DFT-r2SCAN predicts that the (001) surface of TiGa2 (I41/amd) (12.1 Å film) has a specific surface energy of 1.4 J/m².